According to r2SCAN + harmonic transition-state theory, an O vacancy near the interface of SiO2 on a Si0.75Ge0.25(001) layer strained to the Si lattice (2.0 Å into the amorphous SiO2 from interface 1, total charge 0, reaction: Si-Si + HF → Si-F + H-Si) (remark: one path at one site in one model; may include a change elsewhere in the stack; only H's modes are counted; no tunnelling; not checked against measurements) has a hydrogen/deuterium rate ratio of the forward reaction at 125 °C of 4.2, a hydrogen/deuterium rate ratio of the forward reaction at 400 °C of 2.5, a H/D KIE for the reverse step at 125 °C of 2.4 and a H/D KIE for the reverse step at 400 °C of 1.8.
According to r2SCAN + harmonic transition-state theory, an O vacancy near the interface of Al2SiO5 on GaN(0001) (3.0 Å into the amorphous Al2SiO5 from interface 1, the Ga face, (0001), of GaN against Al2SiO5, total charge 0, reaction: the O vacancy + H2 → 2 H on its cations) (remark: one path at one site in one model; may include a change elsewhere in the stack; only H's modes are counted; no tunnelling; not checked against measurements) has a hydrogen/deuterium rate ratio of the forward reaction at 125 °C of 1.8, a hydrogen/deuterium rate ratio of the forward reaction at 400 °C of 1.9, a H/D KIE for the reverse step at 125 °C of 1.8 and a H/D KIE for the reverse step at 400 °C of 1.6.